{"compound": "hydroxylated monoclinic HfO2(-111), with 2.3 terminal OH and 2.3 bridging OH per nm²", "system": "N atom (in C12H30N4W; bonded to 2 C and W, and to Hf of the surface; N-C 1.47 Å, N-W 2.14 Å, N-surface Hf 2.43 Å) of reacted W(NtBu)2(NMe2)2 (turned into C12H31N4OW (with OH from the slab, on Hf and O)), coverage 0.57 per nm²", "method": "r²SCAN ΔSCF on r²SCAN+rVV10 geometries", "remark": "not checked against measurements; other products may be lower", "core-level nitrogen 1s binding-energy shift relative to N bonded to 2 C and W in gaseous W(NtBu)2(NMe2)2 [eV]": 0.04, "initial-state part of the N 1s shift (relative to N bonded to 2 C and W in gaseous W(NtBu)2(NMe2)2) [eV]": 1.10, "final-state (screening) part of the N 1s shift (relative to N bonded to 2 C and W in gaseous W(NtBu)2(NMe2)2) [eV]": -1.06}
{"compound": "CH3 adsorbed on Mo(321) precovered with 1.2 C6H6 per nm²", "system": "1.67 nm² cell", "method": "optB88-vdW//rev-vdW-DF2", "remark": "the same calculation in rev-vdW-DF2 missed its lab check on clean surfaces", "E_ads (negative if bound) [eV]": -2.73}
{"compound": "clean hexagonal La2O3(0001) surface after substitution of 0.8 O nm⁻² by 2 F each", "system": "reaction O(surface) + F2(g) → 2 F(surface) + 1/2 O2(g), lateral cell area of 1.20 nm²", "method": "rev-vdW-DF2//r²SCAN+rVV10", "remark": "not checked against measurements", "average ΔE of reaction over the coverage range from zero to the present coverage [eV]": -5.19}
{"compound": "Si(110):H (1 H per top Si)", "system": "etch step (*Si)(*SiH)2Si(OH) + H2O(g) + NH3(g) → (*SiH)2Si(OH)2 + *SiH + NH3(g) (H2O breaking the Si-Si back bond, with NH3 as the proton's relay), periodic slab with a lateral area of 1.25 nm²", "method": "rev-vdW-DF2//r²SCAN+rVV10", "remark": "not checked against measurements", "E_coads (both molecules before reaction, negative when bound) [eV]": -0.89, "overall reaction energy (isolated reactants to isolated products) [eV]": -0.44, "E(adsorbed products) − E(separated reactants) [eV]": -0.62, "desorption energy E_des of the volatile product [eV]": 0.17}
{"compound": "Ga substituting for Ru in amorphous Ru80P20", "system": "site-averaged", "method": "PBEsol on r²SCAN geometries", "remark": "not checked against measurements; a learned potential made the glass", "substitution energy with bulk Ga and bulk Ru as reference states [eV]": -0.65}
{"compound": "host oxygen atom close to the HfO2/Si(001) interface", "system": "1.2 Å into the amorphous HfO2 from interface 2, the lower (001) face of Si against HfO2, total charge +1, reaction: H in a bond of the channel → H on the interface's O", "method": "HSE06", "remark": "one path at one site in one model; not checked against measurements", "energy of the transition state relative to the final state [eV]": 1.90}
{"compound": "scission of adsorbed CF3C(O)2CHC(CF3)O to hexafluoroacetylacetonate (hfac*) and O* on Rh(100)", "system": "hfac: hexafluoroacetylacetonate", "method": "harmonic transition-state theory on r²SCAN+rVV10//rev-vdW-DF2", "remark": "the same calculation in rev-vdW-DF2 missed its lab check on barriers; the barrier may be too low, as DFT didn't follow the whole path", "log10 of the rate constant of the forward reaction in s⁻¹ at 200 °C": 7.9, "log10 of the rate constant of the forward reaction in s⁻¹ at 300 °C": 8.8, "log10 of the rate constant of the forward reaction in s⁻¹ at 400 °C": 9.4, "log10 of the reverse rate constant in s⁻¹ at 300 °C, per site at unit coverages": 1.3}
{"compound": "a-In–Ga–Zn–O with cation ratio In:Ga:Zn = 2:1:2", "system": "Ga atom (bonded to 4 O; to 5 O without the defect; 3.35 Å from the defect) at an O vacancy with one H 3.2 Å away (charge -1; as H on metal; the missing O was bonded to 1 In, 1 Ga and 2 Zn; the metals nearest to the vacant site are Ga at 1.5 Å, In at 1.9 Å, Zn at 2.2 Å, In at 3.0 Å and In at 3.6 Å)", "method": "r²SCAN", "remark": "not checked against measurements; a learned potential made the glass; metals trap two of the electrons, and in HSE06 such forms are almost never as stable as charge +1; without the cell's charged background, about 0.2 eV higher per unit of positive charge; with the core hole its sign may differ", "initial-state contribution to the Ga 1s binding energy shift from the average over Ga atoms in the defect-free film [eV]": 0.35, "initial-state Ga 1s core-level shift (CLS) from the same atom's binding energy in the pristine structure [eV]": 0.09}
{"compound": "reaction Ti(N(CH3)2)2Cl2* → Ti(CH3NCH2)(N(CH3)2)Cl2* + H* on Si-terminated C54-TiSi2(111) precovered with 8.8 Si per nm²", "system": "simulation cell of 1.36 nm² in the surface plane", "method": "rev-vdW-DF2", "remark": "this method missed its lab check on clean surfaces' barriers", "activation energy from the adsorbed reactant [eV]": 0.97, "transition-state energy relative to the gas-phase reactant [eV]": 0.10}
{"compound": "monoclinic ZrO2", "space_group": "P21/c", "system": "C dopant on an O site, at the O site with 3 Zr neighbors (average distance 2.09 Å), spin moment 1 μB in the +3 charge state and 2 μB in the +2 charge state", "method": "HISS", "remark": "it has rearranged away from the named sites; one charge is never the lowest (negative U); the spin is unsure; other motions may carry the capture; the carrier changes its orbital on the way; one vibration describes it poorly; the host also self-traps holes; from an extrapolated curve; such barriers missed their lab check, and real ones can be far lower", "Eb (Marcus), hole capture, q = +2 [eV]": 0.01}
{"compound": "a-In–Ga–Zn–O with cation ratio In:Ga:Zn = 4:1:1", "system": "O atom (bonded to 3 In; 3.98 Å from the defect) at interstitial H (charge -1; as a hydroxyl; nearest metals Zn at 2.4 Å, In at 2.5 Å, Zn at 2.7 Å, In at 2.8 Å and In at 3.0 Å)", "method": "r²SCAN", "remark": "such values missed their lab check; a learned potential made the glass; it may ionize in a larger cell; metals trap two of the electrons, and in HSE06 such forms are almost never as stable as charge +1", "nuclear quadrupole coupling constant C_Q of ¹⁷O [MHz]": 5.17, "EFG asymmetry parameter η": 0.69}
{"compound": "beta-Ga2O3", "space_group": "C2/m", "system": "C on O's site next to Cl on O's site, charge 0, spin 1/2, on the O site with 3 Ga at a mean 1.91 Å and the O site with 4 Ga at a mean 2.01 Å, about Cs symmetry, nucleus: Ga with 3 O at 1.84 to 1.88 Å and 1 C at 1.91 Å, 1.91 Å from the atom with the most spin", "method": "DD-PBE0 on HSE06 geometries", "remark": "this charge is never the stable one; the isotropic part lacks core polarization", "Fermi contact term for ⁶⁹Ga [MHz]": -129, "⁶⁹Ga anisotropic hyperfine parameter b (A∥ = a + 2b) [MHz]": 6.58}
{"compound": "Ta2AlC", "space_group": "P63/mmc", "system": "vacancy-mediated Ca diffusion, starting from an Ca_Al–V_Al pair, whose minimum-energy arrangement puts Ca on the Ta sublattice", "method": "PBEsol on r²SCAN geometries", "remark": "not checked against measurements; an upper bound; activation energies built on it missed their lab check", "migration barrier within the (001) plane [eV]": 0.73, "highest saddle-point energy for solute jumps, relative to the most stable solute–vacancy pair [eV]": 0.45}
{"compound": "Sc(MeCp)3 adsorbed on Al/Sc-terminated Al3Sc(111) precovered with 2.0 (MeCp) per nm²", "system": "2.03 nm² cell", "method": "r²SCAN+rVV10//rev-vdW-DF2", "remark": "the same calculation in rev-vdW-DF2 missed its lab check on clean surfaces; the surface itself rearranges", "E_ads (negative if bound) [eV]": -1.05, "adsorption energy difference from the bare surface (positive if weaker) [eV]": 0.59}
{"compound": "dried amorphous SiO2, with strained, exposed Si and 1.4 free OH per nm²", "system": "reaction O-H* + SiH3(NiPr2) → O-SiH3* + HNiPr2 (first ligand exchange), periodic cell with a 1.45 nm² cross section", "method": "transition-state theory on rev-vdW-DF2//r²SCAN+rVV10", "remark": "r2SCAN+rVV10 missed its lab check on barriers; a more strongly bound state lies off this path; may bind too strongly, as part of the slab is held; one patch of a glass that a learned potential made; the gas binds more strongly elsewhere, from where a barrier would be higher", "log10 of the rate constant (s⁻¹) for reaction from the adsorbed state at 100 °C": 9.2, "log10 of the rate constant (s⁻¹) for reaction from the adsorbed state at 200 °C": 9.8, "log10 of the rate constant (s⁻¹) for reaction from the adsorbed state at 300 °C": 10.2, "log10 of the rate constant (s⁻¹) for reaction from the adsorbed state at 400 °C": 10.5}
{"compound": "bare Pt(111)", "system": "C atom (bonded to N and 2 C, and to Pt of the surface) of intact adsorbed aniline, coverage 0.94 per nm²", "method": "RPBE ΔSCF on r²SCAN+rVV10 geometries", "remark": "not checked against measurements", "core-level C 1s binding-energy shift (relative to C bonded to N and 2 C in gaseous aniline, after adding the adsorbate-free surface's work function) [eV]": -0.19}